Calculations on P substituting for C in rock-salt TiC in Fm-3m (1 in 16) with rSCAN yield a near-Fermi-level density of states (DOS, window half-width ≈ 0.4 eV) of 0.164 states/eV per atom.
With rev-vdW-DF2, we obtain for rock-salt InN a near-Fermi-level density of states (DOS, window half-width ≈ 0.4 eV) of 0.254 states/eV per atom and a maximum phonon frequency at Γ (simulation cell) of 453.3 cm^-1.
With DFT-PBEsol, we obtain for a sulfur dopant on a nitrogen site (S_N) in hexagonal Sc₃NTe₃ in P6̄2m (1 in every 4 substituted) a near-Fermi-level density of states (DOS, window half-width ≈ 0.4 eV) of 0.266 states/eV per atom.
Calculations on Zr4ZnGeC2 in P-6m2 with DFT-PBE yield a near-Fermi-level density of states (DOS, window half-width ≈ 0.4 eV) of 0.501 states/eV per atom.
With DFT-PBEsol, we obtain for a two-dimensional structure of Zr₂VSe₆ a near-Fermi-level density of states (DOS, window half-width ≈ 0.4 eV) of 0.454 states/eV per atom, a spin polarization ratio near the Fermi energy of 69.10 % and a largest local spin magnetic moment μ_spin of 1.172 Bohr magnetons.
Calculations on a cadmium dopant on a magnesium site (Cd_Mg) in orthorhombic MgHfB₄ in Pmmm (1 in every 4 substituted) with DFT (LDA) yield a near-Fermi-level density of states (DOS, window half-width ≈ 0.4 eV) of 0.205 states/eV per atom.
Calculations on a neutral titanium vacancy (V_Ti) (site 3 of 3) in monoclinic Ti₄GeSi₇ in C2 (supercell of 24 atoms) with DFT-PBE yield a near-Fermi-level density of states (DOS, window half-width ≈ 0.4 eV) of 0.447 states/eV per atom.
With DFT-PBEsol, we obtain for orthorhombic HfZrNb₂N₄ in Pmm2 a near-Fermi-level density of states (DOS, window half-width ≈ 0.4 eV) of 0.364 states/eV per atom and a mixing energy relative to HfNbN₂ and ZrNbN₂ in the P6̄m2 structure of 0.117 meV per atom.
Calculations on a neutral Ti vacancy (next to 8 Si and 4 Ta) in NbTaTi2Si4 in Pmmm (32-atom cell) with DFT (r2SCAN) yield a near-Fermi-level density of states (DOS, window half-width ≈ 0.4 eV) of 0.454 states/eV per atom.
With DFT-PBEsol, we obtain for Hf3CN2 in P21/m a near-Fermi-level density of states (DOS, window half-width ≈ 0.4 eV) of 0.254 states/eV per atom.
Calculations on trigonal PtCuAl₃ in P3̄m1 with DFT-PBE yield a near-Fermi-level density of states (DOS, window half-width ≈ 0.4 eV) of 0.193 states/eV per atom.
Calculations on hexagonal BaAlGe in P6̄m2 with optB88-vdW yield a near-Fermi-level density of states (DOS, window half-width ≈ 0.4 eV) of 0.539 states/eV per atom.
With SCAN, we obtain for a neutral N interstitial in HfZr4N5 in I4/m (30-atom cell) a near-Fermi-level density of states (DOS, window half-width ≈ 0.4 eV) of 0.268 states/eV per atom.
Calculations on a two-dimensional structure of TaWS₄ with DFT (r2SCAN) yield a near-Fermi-level density of states (DOS, window half-width ≈ 0.4 eV) of 0.392 states/eV per atom.
With DFT (r2SCAN), we obtain for hexagonal InBi in P6₃/mmc a near-Fermi-level density of states (DOS, window half-width ≈ 0.4 eV) of 0.590 states/eV per atom.
With DFT-PBE, we obtain for rhombohedral HfWCGe in R3m a near-Fermi-level density of states (DOS, window half-width ≈ 0.4 eV) of 0.359 states/eV per atom.
With DFT (r2SCAN), we obtain for orthorhombic TaNbO₄ in Pmmm a near-Fermi-level density of states (DOS, window half-width ≈ 0.4 eV) of 0.387 states/eV per atom.
With DFT (r2SCAN), we obtain for WTi3C4 in R-3m a near-Fermi-level density of states (DOS, window half-width ≈ 0.4 eV) of 0.256 states/eV per atom.
Calculations on cubic Nb₆AlSn in Pm3̄ with DFT (r2SCAN) yield a near-Fermi-level density of states (DOS, window half-width ≈ 0.4 eV) of 1.130 states/eV per atom and a maximum phonon frequency at Γ (simulation cell) of 278.1 cm^-1.
With DFT (LDA), we obtain for Sn substituting for Mo in WMoN2 in P63/mmc (25% Sn) a near-Fermi-level density of states (DOS, window half-width ≈ 0.4 eV) of 0.407 states/eV per atom.
Calculations on In4CN3 in Pm-3m with PBE+D3 yield a near-Fermi-level density of states (DOS, window half-width ≈ 0.4 eV) of 0.312 states/eV per atom.
With r²SCAN+rVV10, we obtain for α-WC a near-Fermi-level density of states (DOS, window half-width ≈ 0.4 eV) of 0.144 states/eV per atom.
With PBEsol+U, we obtain for tetragonal Sr₂TiNbO₆ in P4/mmm a near-Fermi-level density of states (DOS, window half-width ≈ 0.4 eV) of 0.222 states/eV per atom.
Calculations on a tin dopant on a nickel site (Sn_Ni) in pyrite-type NiS₂ in Pa3̄ (12.5% Sn-doped) with DFT-PBEsol yield a near-Fermi-level density of states (DOS, window half-width ≈ 0.4 eV) of 0.673 states/eV per atom.